First-principles data

We ran r²SCAN on Ni6PSi2 in P-62m, No. 189 and found that its field gradient Vzz (Si) is 3.10 ×10²¹ V/m², its field gradient's asymmetry (Si) is 0.00, its field gradient Vzz (P) is -1.74 ×10²¹ V/m² and its field gradient's asymmetry (P) is 0.00.

When Ag4Al5La2 in Fmmm, No. 69 is calculated with r²SCAN, the field gradient Vzz (La) is 8.39 ×10²¹ V/m², the field gradient's asymmetry (La) is 0.18, the quadrupole coupling size (La) is 41.8 MHz, the highest NQR line (La) is 8.92 MHz, the field gradient Vzz (Ag) is -7.12 ×10²¹ V/m² and the field gradient's asymmetry (Ag) is 0.19.

We ran r²SCAN on Cr3Ni in Cmmm, No. 65 and found that its field gradient Vzz (Ni) is 1.77 ×10²¹ V/m², its field gradient's asymmetry (Ni) is 0.47, its quadrupole coupling size (Ni) is 6.93 MHz and its highest NQR line (Ni) is 3.59 MHz.

We ran r²SCAN on GaNbO6Sr2 in C2/m, No. 12 and found that its field gradient Vzz (Sr) is -1.46 ×10²¹ V/m², its field gradient's asymmetry (Sr) is 0.47, its quadrupole coupling size (Sr) is 10.8 MHz, its highest NQR line (Sr) is 1.76 MHz, its field gradient Vzz (Ga) is 0.21 ×10²¹ V/m² and its field gradient's asymmetry (Ga) is 0.27.

When BaInMg2Sn in P4/nmm, No. 129 is calculated with r²SCAN, the field gradient Vzz (Ba) is 4.22 ×10²¹ V/m², the field gradient's asymmetry (Ba) is 0.00, the quadrupole coupling size (Ba) is 24.1 MHz, the highest NQR line (Ba) is 12.0 MHz, the field gradient Vzz (In) is -14.3 ×10²¹ V/m² and the field gradient's asymmetry (In) is 0.00.

We ran r²SCAN on Tl2GeF4 in Fmm2 and found that its field gradient Vzz (Tl) is 5.26 ×10²¹ V/m², its field gradient's asymmetry (Tl) is 0.26, its field gradient Vzz (Ge) is -17.8 ×10²¹ V/m², its field gradient's asymmetry (Ge) is 0.27, its quadrupole coupling size (Ge) is 84.2 MHz and its highest NQR line (Ge) is 13.9 MHz.

We ran r²SCAN on TlCuZrS3 in Cmcm and found that its field gradient Vzz (Zr) is 2.62 ×10²¹ V/m², its field gradient's asymmetry (Zr) is 0.17, its quadrupole coupling size (Zr) is 11.2 MHz and its highest NQR line (Zr) is 3.33 MHz.

When B4V3Zr in Pmm2, No. 25 is calculated with r²SCAN, the field gradient Vzz (Zr) is 0.65 ×10²¹ V/m², the field gradient's asymmetry (Zr) is 0.20, the quadrupole coupling size (Zr) is 2.77 MHz and the highest NQR line (Zr) is 0.823 MHz.

When Au2Dy2In in P4/mbm, No. 127 is calculated with r²SCAN, the field gradient Vzz (In) is 7.00 ×10²¹ V/m², the field gradient's asymmetry (In) is 0.00, the quadrupole coupling size (In) is 131 MHz and the highest NQR line (In) is 21.8 MHz.

We ran r²SCAN on La2NiGe3 in Pmm2 and found that its field gradient Vzz (Ni) is 4.46 ×10²¹ V/m², its field gradient's asymmetry (Ni) is 0.94, its quadrupole coupling size (Ni) is 17.5 MHz and its highest NQR line (Ni) is 9.94 MHz.

We ran r²SCAN+rVV10 on FrH2Cl3 in C2/c and found that its field gradient Vzz (Fr) is 10.8 ×10²¹ V/m², its field gradient's asymmetry (Fr) is 0.33, its field gradient Vzz (H) is 1.16 ×10²¹ V/m², its field gradient's asymmetry (H) is 0.04, its quadrupole coupling size (H) is 0.080 MHz and its highest NQR line (H) is 0.061 MHz.

When CoNa4O3 in Cc, No. 9 is calculated with r²SCAN+U, the field gradient Vzz (Co) is 3.29 ×10²¹ V/m², the field gradient's asymmetry (Co) is 0.56, the quadrupole coupling size (Co) is 33.5 MHz and the highest NQR line (Co) is 6.94 MHz.

When Al2La3Zn4 in C2/m, No. 12 is calculated with r²SCAN, the field gradient Vzz (Al) is 1.88 ×10²¹ V/m², the field gradient's asymmetry (Al) is 0.52, the quadrupole coupling size (Al) is 6.66 MHz and the highest NQR line (Al) is 1.91 MHz.

We ran r²SCAN+rVV10 on AlCsTe3Yb in Cmcm, No. 63 and found that its field gradient Vzz (Cs) is 3.11 ×10²¹ V/m², its field gradient's asymmetry (Cs) is 0.37, its quadrupole coupling size (Cs) is 0.258 MHz, its highest NQR line (Cs) is 0.055 MHz, its field gradient Vzz (Al) is -2.02 ×10²¹ V/m² and its field gradient's asymmetry (Al) is 0.75.

We ran r²SCAN+rVV10 on LiUSn2S5 in Cmc21 and found that its field gradient Vzz (Li) is -0.121 ×10²¹ V/m², its field gradient's asymmetry (Li) is 0.62, its quadrupole coupling size (Li) is 0.117 MHz and its highest NQR line (Li) is 0.062 MHz.

We ran r²SCAN on NbMo14Cr in P4/mmm and found that its field gradient Vzz (Nb) is -0.39 ×10²¹ V/m², its field gradient's asymmetry (Nb) is 0.00, its quadrupole coupling size (Nb) is 3.05 MHz and its highest NQR line (Nb) is 0.508 MHz.